DFT results

crystal; space group; system; method; result
GeSi8C9; P6_3cm, hexagonal; H interstitial; the study of a defect (r2SCAN+rVV10, against HSE06's band edges); "H⁺ interstitial formation energy at the valence band edge 1.34 eV; defect formation energy E_f (EF at midgap, most favorable chemical potentials) 2.81 eV"
RbCuPdSe5; P2_1/m, monoclinic; H interstitial; the study of a defect (r2SCAN, against HSE06's band edges); "H⁺ interstitial formation energy at the valence band edge 0.46 eV; defect formation energy E_f (EF at midgap, most favorable chemical potentials) 1.35 eV"
TlDy4In3Se8; P-6m2; interstitial H; the study of a defect (r2SCAN+rVV10, against HSE06's band edges); "H⁺ interstitial formation energy at the valence band edge 1.91 eV; defect formation energy E_f (EF at midgap, most favorable chemical potentials) 1.20 eV"
PdSiSe; Pca2_1, orthorhombic; H interstitial; r2SCAN+rVV10, against HSE06's band edges; H⁺ interstitial formation energy at the valence band edge 0.85 eV
AgCuHgSnS4; I-4, tetragonal; H interstitial; r2SCAN, against HSE06's band edges; H⁺ interstitial formation energy at the valence band edge 0.55 eV
SrBiO3; P21/c; interstitial H; r2SCAN, against HSE06's band edges; H⁺ interstitial formation energy at the valence band edge -0.50 eV
CdInSbTe; R3m; interstitial H; r2SCAN, against HSE06's band edges; H⁺ interstitial formation energy at the valence band edge 0.97 eV
BeGaAlSbAsTe; P3m1; interstitial H; r2SCAN+rVV10, against HSE06's band edges; H⁺ interstitial formation energy at the valence band edge 1.72 eV
Rb2BaPt2(CN)8; P4/mmm, tetragonal; H interstitial; the study of a defect (r2SCAN, against HSE06's band edges); "H⁺ interstitial formation energy at the valence band edge -0.06 eV; defect formation energy E_f (EF at midgap, most favorable chemical potentials) 1.33 eV"
In8As7P; F-43m, cubic; H interstitial; r2SCAN+rVV10, against HSE06's band edges; H⁺ interstitial formation energy at the valence band edge 1.02 eV
Ca5Al2As6; Pbam, orthorhombic; H interstitial; r2SCAN+rVV10, against HSE06's band edges; H⁺ interstitial formation energy at the valence band edge 1.09 eV
InAlSi2Se6; I4/mcm, tetragonal; H interstitial; r2SCAN+rVV10, against HSE06's band edges; H⁺ interstitial formation energy at the valence band edge 1.40 eV
LiNbIrAl; F-43m, cubic; H interstitial; r2SCAN+rVV10, against HSE06's band edges; H⁺ interstitial formation energy at the valence band edge 1.05 eV
Be2SiC2; P-4m2, tetragonal; H interstitial; r2SCAN, against HSE06's band edges; H⁺ interstitial formation energy at the valence band edge 0.63 eV